First-principles data

crystal & case & method & remark & common logarithm of the equilibrium binding constant at 25 °C \\
\hline
the aqueous equilibrium [AgI2]⁻ + I⁻ ⇌ [AgI3]²⁻ & - & ωB97M-V/C-PCM//B3LYP-D4 with no outer waters & the same calculation in ωB97M-V/SMD missed its lab check & 1.2 \\
the aqueous equilibrium [MoF2(H2O)4]⁺ + F⁻ ⇌ [MoF3(H2O)3] + H2O & - & PBE0-D3(BJ)/SMD//B3LYP-D4 with 12 explicit outer waters & the same calculation in ωB97M-V/SMD missed its lab check; the method's mean absolute error on like measurements is 2.2 log units & 3.3 \\
reaction [Ni(H$_{2}$O)$_{6}$]²⁺ + C$_{2}$H$_{2}$N$_{3}$⁻ ⇌ [Ni(C$_{2}$H$_{2}$N$_{3}$)(H$_{2}$O)$_{5}$]⁺ + H$_{2}$O in aqueous solution & ligand, in any protonation state: 1,2,4-triazole & r2SCAN-D4/SMD//B3LYP-D4 with no outer waters & the same calculation in ωB97M-V/SMD missed its lab check; the method's mean absolute error on like measurements is 8.8 log units & 11.8 \\
binding of Cl⁻ to [CdCl$_{2}$(H$_{2}$O)$_{4}$] in water to give [CdCl$_{3}$(H$_{2}$O)$_{3}$]⁻ and H$_{2}$O & - & r2SCAN-D4/SMD//B3LYP-D4 with no outer waters & the same calculation in ωB97M-V/SMD missed its lab check; the method's mean absolute error on like measurements is 8.8 log units & 6.5 \\
reaction [Cu(NH$_{3}$)$_{3}$(H$_{2}$O)$_{2}$]²⁺ + NH$_{3}$ ⇌ [Cu(NH$_{3}$)$_{4}$(H$_{2}$O)$_{2}$]²⁺ in aqueous solution & - & LC-ωPBE-D3(BJ)/SMD//B3LYP-D4 with no outer waters & the same calculation in ωB97M-V/SMD missed its lab check; the method's mean absolute error on like measurements is 8.8 log units & 5.0 \\
the aqueous equilibrium [Fe(H2O)6]³⁺ + C2H3N4⁻ ⇌ [Fe(C2H4N4)(OH)(H2O)4]²⁺ + H2O & ligand, in any protonation state: 3-amino-1,2,4-triazole & PBE0-D3(BJ)/SMD//B3LYP-D4 with no outer waters & the same calculation in ωB97M-V/SMD missed its lab check; the method's mean absolute error on like measurements is 8.8 log units & 29.6 \\
binding of C$_{2}$O$_{4}$²⁻ to [Al(H$_{2}$O)$_{6}$]³⁺ in water to give [Al(C$_{2}$O$_{4}$)(H$_{2}$O)$_{4}$]⁺ and 2 H$_{2}$O & ligand, in any protonation state: oxalate & r2SCAN-D4/SMD//B3LYP-D4 with 12 explicit outer waters & the same calculation in ωB97M-V/SMD missed its lab check; the method's mean absolute error on like measurements is 1.9 log units & 12.4 \\
[In(NH$_{3}$)$_{2}$(H$_{2}$O)$_{4}$]³⁺ + NH$_{3}$ ⇌ [In(NH$_{3}$)$_{3}$(H$_{2}$O)$_{3}$]³⁺ + H$_{2}$O in water & - & PBE0-D3(BJ)/SMD//B3LYP-D4 with no outer waters & the same calculation in ωB97M-V/SMD missed its lab check; the method's mean absolute error on like measurements is 8.8 log units & 7.7 \\